Simulation summary

When selenium-site iodine (ISe) (site 3 of 4) in ZnCd2SSe2 (Pm) (1 in 8) is calculated with SCAN+rVV10 (remark: doubtful: it includes the strain energy of another functional's geometry), the ΔE_sub is 1.34 eV.
When a neutral palladium-on-zirconium antisite defect (PdZr) (5-fold site) in Pd4Zr2HfAs4 (P1) (33-atom cell) is calculated with TASK, the electronic density of states near the Fermi level (within about 0.4 eV) is 0.312 states/eV per atom.
When FeTaTe3 (P21/m) is calculated with BEEF-vdW, the calculated Eg is 0.00 eV.
We ran r2SCAN on zinc-site lithium (LiZn) in ZnRh9W2 (P4/mmm) (1 in 4) and found that its lattice parameter a is 3.829 angstrom, its lattice constant c is 11.42 angstrom, its average distance from the dopant site to its 12 nearest neighbors is 2.727 angstrom and its volume change per atom is -0.186 %.
When nickel-site manganese (MnNi) (4-fold site) in Ga2Ni4La2Ca (C2/m) (1 in 12) is calculated with r2SCAN, the ΔE_sub is 0.74 eV.
We ran LDA on a (101)-oriented film of Bi2PdLa (about 8 Å thick (on the ordered crystal's own axes), with Pb for the outermost Bi) and found that its calculated Eg is 0.00 eV.
We ran PBEsol on the ZnNiTi4(110) surface (P4/mmm) (8.4 Å film) and found that its WF is 4.07 eV.
When the CaK2Br4(100) surface (C2/m) (6.1 Å film) is calculated with GAM, the valence band maximum below the vacuum level is 5.82 eV.